First-principles data

* β-Ga2O3 (C2/m), Sr on Ga's site, charge +2, spin 3/2, on the Ga site with 6 O at a mean 2.00 Å, about Cs symmetry, nucleus: Ga with 4 O at 1.81 to 1.88 Å, 1.88 Å from the atom with the most spin, mean of 2 alike: DFT-HSE06 (remark: a lower, rearranged state exists; a state with opposed spins is lower; the ground state is unsure; the isotropic part lacks core polarization) ⁶⁹Ga principal hyperfine coupling constant (smallest in magnitude) -19.0 MHz, ⁶⁹Ga principal hyperfine coupling constant (second largest in magnitude) -20.2 MHz, ⁶⁹Ga principal hyperfine coupling constant (largest in magnitude) -20.8 MHz
* gallium nitride, Rh_Ga defect, charge 0, spin 1, about C3v symmetry, nucleus: Ga with 4 N at 1.94 to 1.96 Å, 3.15 Å from the atom with the most spin, mean of 3 alike: DFT-HSE06 (remark: the isotropic part lacks core polarization) ⁶⁹Ga principal hyperfine coupling constant (smallest in magnitude) -11.0 MHz, ⁶⁹Ga principal hyperfine coupling constant (second largest in magnitude) -12.5 MHz, ⁶⁹Ga principal hyperfine coupling constant (largest in magnitude) -13.1 MHz